Simulation summary

formula	space group	case	theory	remark	result
4H-SiC	-	substitutional yttrium impurity at the silicon site (Y_Si), k configuration on the Si sublattice, M(q = +1) = 0 μ_B, M(q = 0) = 1 μ_B	HISS	the spin is unsure; may be a broken-symmetry spin state; such barriers missed their lab check, and real ones can be far lower	classical hole capture barrier at charge 0 from the configuration coordinate diagram 0.00 eV; hole capture barrier from Marcus theory (initial charge state 0) 0.00 eV
zinc-blende GaAs	F-43m	Se on As's site next to a vacancy of As, net spin 1 μB at charge +1 and 0 μB at charge 0	r2SCAN	one charge is never the lowest (negative U); one vibration describes it poorly; such barriers missed their lab check, and real ones can be far lower	classical hole capture barrier at charge 0 from the configuration coordinate diagram 0.06 eV
monoclinic HfO2	P21/c	fluorine-barium pair (F_O–Ba_Hf), O site, CN = 3 (Hf), d_avg = 2.08 Å, M = 1 μB (q = +2), 0 μB (q = +1)	HISS	the host also self-traps holes; such barriers missed their lab check, and real ones can be far lower	classical hole capture barrier at charge +1 from the configuration coordinate diagram 0.03 eV; hole capture barrier from Marcus theory (initial charge state +1) 0.04 eV
wurtzite GaN	-	vacancy-germanium pair (V_Ga–Ge_Ga), spin magnetic moments of 2 and 1 μB in charge states 0 and -1, respectively	HSE06	from an extrapolated curve; such barriers missed their lab check, and real ones can be far lower	electron capture barrier Eb (classical, CCD, initial charge state q = 0) 0.72 eV
bixbyite In2O3	Ia-3	N on O's site, net spin 1 μB at charge 0 and 0 μB at charge -1	DD-r2SCAN	such barriers missed their lab check, and real ones can be far lower	electron capture barrier Eb (classical, CCD, initial charge state q = 0) 0.01 eV; Eb (Marcus), electron capture, q = 0 0.00 eV